Calculated properties

Compound, Symmetry, Theory, Result
AuAlBr5, "C2/c, No. 15", r²SCAN+rVV10, imaginary dielectric function ε2 (interband only) at 3 eV 0.55; imaginary dielectric function ε2 (interband only) at 5 eV 0.97
Zn2In, "Fd-3m, No. 227", r2SCAN meta-GGA, imaginary dielectric function ε2 (interband only) at 0.5 eV 172; imaginary dielectric function ε2 (interband only) at 0.75 eV 139; imaginary dielectric function ε2 (interband only) at 1 eV 47; imaginary dielectric function ε2 (interband only) at 1.25 eV 28; imaginary dielectric function ε2 (interband only) at 1.5 eV 17; imaginary dielectric function ε2 (interband only) at 2 eV 6.7
Pt6Cu5Sn, "Immm, No. 71", r2SCAN meta-GGA, imaginary dielectric function ε2 (interband only) at 0.5 eV 46; imaginary dielectric function ε2 (interband only) at 0.75 eV 30; imaginary dielectric function ε2 (interband only) at 1 eV 25; imaginary dielectric function ε2 (interband only) at 1.25 eV 22; imaginary dielectric function ε2 (interband only) at 1.5 eV 18; imaginary dielectric function ε2 (interband only) at 2 eV 18
Yb5Pb3, "P63/mcm, No. 193", r2SCAN meta-GGA, imaginary dielectric function ε2 (interband only) at 0.5 eV 21; imaginary dielectric function ε2 (interband only) at 0.75 eV 15; imaginary dielectric function ε2 (interband only) at 1 eV 22; imaginary dielectric function ε2 (interband only) at 1.25 eV 20; imaginary dielectric function ε2 (interband only) at 1.5 eV 17; imaginary dielectric function ε2 (interband only) at 2 eV 16